{"compound": "Mg2Hg2ZnSe5", "space_group": "I-4m2", "method": "DFT (r2SCAN)", "D_calc [g/cm³]": 5.636, "mean NN distance [angstrom]": 2.574, "lattice constant a [angstrom]": 4.232, "unit-cell parameter c [angstrom]": 29.94, "average distance from the Mg site to its 4 nearest neighbors [angstrom]": 2.567}
{"compound": "Pb3Pt2", "space_group": "P-3m1, #164", "method": "hybrid DFT (HSE06)", "density of states within about 0.2 eV of the Fermi energy [states/eV per atom]": 0.420}